When orthorhombic CdCa$_{2}$Sr (space group Cmcm, orthorhombic) is calculated with DFT (PBEsol), the net magnetization is 0.00 Bohr magnetons per atom.

When rhombohedral Co$_{4}$LaSi$_{3}$P$_{9}$ (space group R3, rhombohedral) is calculated with r2SCAN meta-GGA, the net magnetization is 0.00 Bohr magnetons per atom.

When tetragonal SnNa$_{2}$As$_{2}$ (space group P-4m2, tetragonal) is calculated with r²SCAN+rVV10, the net magnetization is 0.00 Bohr magnetons per atom.

When cubic IrScTe (space group F-43m, cubic) is calculated with r2SCAN meta-GGA, the net magnetization is 0.00 Bohr magnetons per atom.

When orthorhombic BiBr (space group Cmcm, orthorhombic) is calculated with r²SCAN+rVV10, the net magnetization is 0.00 Bohr magnetons per atom.

We ran r²SCAN+rVV10 on orthorhombic AgCsO$_{2}$ (space group Cmcm, orthorhombic) and found that its net magnetization is 0.00 Bohr magnetons per atom.

When triclinic VH$_{2}$BO$_{5}$ (space group P-1, triclinic) is calculated with r2SCAN meta-GGA, the net magnetization is 0.00 Bohr magnetons per atom.

We ran r²SCAN+rVV10 on tetragonal SnRb$_{2}$Te$_{5}$ (space group I4/mcm, tetragonal) and found that its net magnetization is 0.00 Bohr magnetons per atom.